formula, system, functional, remark, result
Ti(NH)Br2* dissociation into TiBr2* and NH* on the N/Ti-terminated TiN(100) surface, -, harmonic transition-state theory on optB88-vdW//rev-vdW-DF2, "the same calculation in rev-vdW-DF2 missed its lab check on barriers; the saddle has no imaginary mode on a rigid slab; the barrier may be too low, as DFT didn't follow the whole path", "log10(k_1/s⁻¹), forward step, T = 200 °C -15.3; log10(k_1/s⁻¹), forward step, T = 300 °C -10.5; log10(k_1/s⁻¹), forward step, T = 400 °C -7.1; log10 of the reverse rate constant in s⁻¹ at 300 °C, per site at unit coverages 5.9"
atomic H adsorbed on Ni/Si-terminated NiSi(111) precovered with 10.4 Si per nm², 1.16 nm² cell, rev-vdW-DF2, -, q_ads (Bader) -0.63 e; ΔWF on adsorption -0.16 eV; top harmonic vibrational frequency of the adsorbed species 2052 cm⁻¹
free-standing (001) slab of monoclinic (P21/c) HfO2 with 2 cation layers, bare, r2SCAN+rVV10, not checked against measurements; it may have no barrier to the lower form; only metastable, mean bond length of oxygen with 2 cation neighbours on the face of higher vacuum level E_vac 2.03 Å; mean net atomic charge from Bader analysis for oxygen bonded to 2 cations at the surface with the higher vacuum energy level -1.28 e; mean bond length of oxygen with 3 cation neighbours on the face of higher vacuum level E_vac 2.03 Å; mean net atomic charge from Bader analysis for oxygen bonded to 3 cations at the surface with the higher vacuum energy level -1.28 e; mean bond length of oxygen with 4 cation neighbours on the face of higher vacuum level E_vac 2.19 Å; mean net atomic charge from Bader analysis for oxygen bonded to 4 cations at the surface with the higher vacuum energy level -1.32 e
α-cristobalite SiO2(101) with 4.9 single silanols per nm², "O atom (in Cl3HOTa; bonded to H and Ta; accepting an H bond from O) of the adsorbed product of the step O-TaCl4* + H2O → O-TaCl3(OH)* + HCl (earlier: TaCl5 binds at O-H and loses Cl as HCl), coverage 0.61 per nm²", HSE06 ΔSCF on r2SCAN+rVV10 geometries, not checked against measurements; the product may have lower forms, shift in O 1s core ionisation energy relative to oxygen attached to 2 H in H2O gas -1.64 eV